the reaction COOH* → CO2* + H* on Si-terminated C49-TiSi2(021) (axes a < c < b) by harmonic transition-state theory on optB88-vdW//rev-vdW-DF2 (remark: the same calculation in rev-vdW-DF2 missed its lab check on barriers) -> 200 °C forward rate constant, log10(k/s⁻¹) 6.4, 300 °C forward rate constant, log10(k/s⁻¹) 7.5, 400 °C forward rate constant, log10(k/s⁻¹) 8.2, lg(k_rev/s⁻¹) at 300 °C, site-normalised, unit coverages 4.5
decomposition of surface-bound W(CH3)6 to surface-bound W(CH3)5 and CH3 on silicon-terminated tetragonal WSi2(112) by harmonic transition-state theory on r2SCAN+rVV10//rev-vdW-DF2 (remark: the same calculation in rev-vdW-DF2 missed its lab check on barriers) -> 200 °C forward rate constant, log10(k/s⁻¹) 12.3, 300 °C forward rate constant, log10(k/s⁻¹) 12.4, 400 °C forward rate constant, log10(k/s⁻¹) 12.5, lg(k_rev/s⁻¹) at 300 °C, site-normalised, unit coverages -5.5, log10 of the reactive sticking probability at 300 °C -0.1
*CH3C(C)OH → *CH3C(C)O + *H over Rh(111) by harmonic transition-state theory on optB88-vdW//rev-vdW-DF2 (remark: the same calculation in rev-vdW-DF2 missed its lab check on barriers) -> 200 °C forward rate constant, log10(k/s⁻¹) 9.0, 300 °C forward rate constant, log10(k/s⁻¹) 9.8, 400 °C forward rate constant, log10(k/s⁻¹) 10.3, lg(k_rev/s⁻¹) at 300 °C, site-normalised, unit coverages 9.8
SiClF_ad → SiCl_ad + F_ad on PtSi (011) (Si-terminated, axes b < a < c) by harmonic transition-state theory on r2SCAN+rVV10//rev-vdW-DF2 (remark: the same calculation in rev-vdW-DF2 missed its lab check on barriers) -> 200 °C forward rate constant, log10(k/s⁻¹) 5.9, 300 °C forward rate constant, log10(k/s⁻¹) 7.0, 400 °C forward rate constant, log10(k/s⁻¹) 7.9, lg(k_rev/s⁻¹) at 300 °C, site-normalised, unit coverages 2.6
*NH2N → *NHN + *H over Cu(111) by harmonic transition-state theory on RPBE//rev-vdW-DF2 -> 200 °C forward rate constant, log10(k/s⁻¹) -0.2, 300 °C forward rate constant, log10(k/s⁻¹) 2.0, 400 °C forward rate constant, log10(k/s⁻¹) 3.6, lg(k_rev/s⁻¹) at 300 °C, site-normalised, unit coverages 4.4
surface decomposition of HN(CH3)2* to N(CH3)2* + H* on the Si termination of Mo3Si(110) by harmonic transition-state theory on optB88-vdW//rev-vdW-DF2 (remark: the same calculation in rev-vdW-DF2 missed its lab check on barriers) -> 200 °C forward rate constant, log10(k/s⁻¹) 2.9, 300 °C forward rate constant, log10(k/s⁻¹) 4.7, 400 °C forward rate constant, log10(k/s⁻¹) 6.0, lg(k_rev/s⁻¹) at 300 °C, site-normalised, unit coverages 6.2, log10 of the reactive sticking probability at 300 °C -2.4
cyclo[C(CCH)CHCH(O)CHCHCH]* → cyclo[C(CC)CHCH(O)CHCHCH]* + H* on Mo(111) by harmonic transition-state theory on RPBE//rev-vdW-DF2 -> 200 °C forward rate constant, log10(k/s⁻¹) 10.1, 300 °C forward rate constant, log10(k/s⁻¹) 10.7, 400 °C forward rate constant, log10(k/s⁻¹) 11.1, lg(k_rev/s⁻¹) at 300 °C, site-normalised, unit coverages 4.3
reaction ZrCl3* → ZrCl2* + Cl* on Si-terminated ZrSi2(021) (axes c < a < b) by harmonic transition-state theory on optB88-vdW//rev-vdW-DF2 (remark: the same calculation in rev-vdW-DF2 missed its lab check on barriers) -> 200 °C forward rate constant, log10(k/s⁻¹) 2.7, 300 °C forward rate constant, log10(k/s⁻¹) 4.5, 400 °C forward rate constant, log10(k/s⁻¹) 5.7, lg(k_rev/s⁻¹) at 300 °C, site-normalised, unit coverages 5.3